amorphous WO3 with an OH density of 4.1 nm⁻², as a model of native W oxide, reaction C6H11O* + H2O → C6H12O + OH* at a full inhibitor layer of 3-hexyne (bound by hexyne + H* → C6H11*; 2.7 per nm²), A = 1.46 nm² per cell by r²SCAN+rVV10 (remark: one patch of a glass that a learned potential made) -> length of the new O-W bond in the product 1.86 Å